DFT results

We ran r2SCAN+rVV10 on Ca- and Nb-codoped o-ZrO2 (Pca2₁), Ca at 3.12% and Nb at 6.25% of the cation sublattice (no applied stress, Zr29Nb2CaO64 quasirandom supercell (one configuration), homogeneous reversal via polar-spacer layer interchange) (remark: the band's highest image may be no saddle; another path to the same state is lower) and found that its volume per cation at the transition state is 36.88 Å^3 and its theoretical energy band gap (at the transition state) is 4.09 eV.

We ran rev-vdW-DF2 on the reaction SiH3Cl* → SiH2Cl* + H* on Si-terminated Mo3Si(110) precovered with 17.7 F per nm² (1.35 nm² cell) (remark: this method missed its lab check on clean surfaces' barriers; the surface itself rearranges; the layer rearranges into a higher form than its reference, and a lower one may exist; it binds differently on the clean surface) and found that its change in transition-state energy from the clean surface, with both energies relative to the gas is 4.19 eV.

We ran B2GP-PLYP-D3(BJ)//ωB97X-D3(BJ) on the gas-phase dissociative electron attachment e⁻ + YH(tBu)2 → YH(tBu)⁻ (rearranged) + tBu (remark: not checked against measurements) and found that its thermochemical onset at 0 K is 1.71 eV.

When a substitutional Li impurity at the Zn site adjacent to a substitutional Li impurity at the Zn site (Li(Zn)–Li(Zn)) in monoclinic InGaZnO4 (P2/m) (cation-ordered structure, total magnetic moment 1 μB for q = -1 and 0 μB for q = -2) is calculated with HSE06 hybrid DFT (remark: the pair isn't bound at some charges; from an extrapolated curve; such values missed their lab check), the Franck–Condon shift d_FC in charge state -1, from the geometry of charge state -2 is 1.33 eV and the Huang–Rhys factor in charge state -1, starting from the geometry of charge state -2 is 50.

When Ta on La's site in cubic La2O3 (Ia-3) (on the 24d site with 6 O neighbours at a mean 2.45 Å) is calculated with r2SCAN meta-GGA (remark: a lower state may be missing; the spin is unsure), the number of singly occupied orbitals in the +2 charge state is 0.0.

We ran r2SCAN+rVV10 on the band of the antisymmetric Ru-C stretch of CH2 bonded to three Ru (the lower in wavenumber of 2 such; one mode per cell) at the reacting site after the step Me* → CH2* + H* (earlier: Me is adsorbed alone) on uncovered (0001) face of ruthenium (slab model with a cell area of 1.0 nm²) (remark: the product may have lower forms) and found that its average bond length for the stretching mode is 2.138 Å and its Cartesian IFC between the bonded atoms in the bond direction is 6.4 eV/Å².

When a Ga atom (neighbours O at 1.84, 1.90 and 1.90 Å; H at 1.59 Å; nearest metal Ga at 2.95 Å; 1.59 Å from the defect) at an O vacancy holding one H (charge +1; as H on metal; the missing O was bonded to 1 Ga and 3 Zn; nearest metals Ga at 1.9 Å, Zn at 2.1 Å, Zn at 2.7 Å, Ga at 2.8 Å and Zn at 3.1 Å) in amorphous Ga-Zn-O with Ga:Zn = 1:1 is calculated with r2SCAN meta-GGA (remark: not checked against measurements; a learned potential made the glass; without the cell's charged background, about 0.2 eV higher per unit of positive charge; with the core hole its sign may differ), the Ga 1s binding energy shift in the initial-state approximation, relative to the Ga mean in the pristine film is 0.65 eV and the initial-state gallium 1s core-electron binding energy minus that of the same atom without the defect is 0.43 eV.

When the reaction In(NH2)2* + F* + NH3(g) → In(NH2)3* + HF(g) at a top In atom (originally bonded to 3 O and 3 F) on fluorinated In2O3(111) surface of the bixbyite phase at a F coverage of 3.4 nm⁻² (in-plane supercell area: 1.78 nm2) is calculated with rev-vdW-DF2//r2SCAN+rVV10 (remark: not checked against measurements), the ligand uptake energy (negative = exothermic) is 0.82 eV.

We ran DFT (PBEsol) on Sn/RuO2(110) (single adatom, bare surface) (non-reacted adsorption configuration) (remark: the same calculation in r2SCAN+rVV10 missed its lab check; the program warned about an electronic state; the slab's magnetism may be an artefact) and found that its adsorption energy relative to the isolated gas-phase atom (positive = exothermic) is 4.06 eV.

When H3PO4-induced splitting of Al(OH)2(H2O)-AsH2 (AlAs model cluster) at its Al–As bond under aqueous conditions (3 additional explicit waters, etchant concentration 1 mol/L, via initial coordination of the entering group to the metal) is calculated with ωB97M-V/SMD//B3LYP-D4 (remark: this method missed its lab check; the metal has fewer neighbors than in many solids, so may react far more easily than its film; the metal may hold too few waters; ωB97M-V's barriers on metals are below measured ones), the free energy of activation ΔG_act (25 °C, max. rise from reactants or any prior minimum) is 56.1 kJ/mol and the common logarithm of the transition-state theory (TST) rate per bond per second in 1 molar etchant at 25 °C is 3.0.

When substitutional S adjacent to substitutional Bi (S(Si)–Bi(Si)) in diamond cubic Si (charge 0, spin 1/2, about Cs symmetry, nucleus: Si with 4 Si at 2.35 to 2.37 Å, 3.73 Å from the atom with the most spin, mean of 2 alike) is calculated with HSE06 hybrid DFT (remark: probably depends on the cell's size), the Voronoi atomic spin population ρ is 0.015 electrons, the integrated s spin density inside the atomic PAW sphere is 0.002 electrons, the l = 1 component of the spin population in the atom's PAW sphere is 0.002 electrons and the d-orbital spin population in the atom's PAW sphere is 0.001 electrons.

We ran rev-vdW-DF2//r2SCAN+rVV10 on CH4 on the bare surface of amorphous Al2O3 (intact molecule, surface coverage 0.90 nm^-2) (remark: not checked against measurements; one small patch, and a learned potential made the glass) and found that its E_ad (negative values indicate attraction to the surface) is -0.22 eV.

We ran LAK on r2SCAN geometries on F-43m 3C-SiC with 1.56% O occupancy of the Si site (7.6×10²⁰ cm⁻³) (periodically arranged neutral dopants, cell fixed to the undoped r2SCAN one, site point group mm2, spin-orbit interaction omitted) (remark: not checked against measurements) and found that its net magnetic moment per dopant is 2 Bohr magnetons, its magnetic moment of the oxygen atom is 0.13 Bohr magnetons and its magnetic moment on the atoms neighboring O is 0.81 Bohr magnetons.

We ran DD-RSH-CAM on a substitutional vanadium impurity at the Al site in monoclinic YAl3N4 (Cm) (chemically ordered alloy, 2a site, 4 N neighbors, mean bond length 1.95 Å) and found that its closest vanadium–nitrogen distance, charge state -1 is 2.08 Å and its vanadium displacement from the lattice site in the -1 charge state is 0.12 Å.

We ran HSE06 hybrid DFT on La on Zr's site next to N on O's site in HfZrO4 (Pc) (an ordered alloy, in its lowest form at each charge) (remark: not checked against measurements) and found that its formation energy relative to the unstrained crystal at -1.5% hydrostatic volume strain, defect charge 0 is 261 meV, its formation energy relative to the unstrained crystal at +1.5% hydrostatic volume strain, defect charge 0 is -253 meV, its formation energy at -2% (001) biaxial strain relative to the unstrained crystal, q = 0 is 384 meV, its formation energy at +2% (001) biaxial strain relative to the unstrained crystal, q = 0 is -345 meV, its ΔE^f (q = 0, σ ∥ [100], ε = -1%) is 88 meV and its ΔE^f (q = 0, σ ∥ [100], ε = +1%) is -84 meV.

We ran optB88-vdW//rev-vdW-DF2 on CH2CC* dissociating to CHCC* + H* on Al/Cu-terminated θ-CuAl2(101) (remark: the same calculation in rev-vdW-DF2 missed its lab check; the surface itself rearranges; the barrier may be far too high, as the path may not begin at the reactant's lowest pose) and found that its reaction barrier measured from the adsorbed reactant is 1.51 eV.